Simulation summary

Formula & Symmetry & System & Theory & Result \\
\hline
MnP-type nickel monosilicide & No. 62 & Fe_{Ni}, 12.5% Fe & GGA-PBE & a 5.293 angstrom; unit-cell edge length b 3.170 angstrom; unit-cell parameter c 5.794 angstrom; average bond length at the dopant site (10 nearest neighbors) 2.484 angstrom; ΔV/V (per-atom volumes) -0.550 % \\
B12AsP & No. 160 & Si_{B} (site 1 of 4), 1 in 48 & DFT-LDA & calculated maximum bandgap in the neighbourhood of the Fermi energy 2.135 eV; calculated ε(lowest unoccupied) − ε(highest occupied) 0.000 eV \\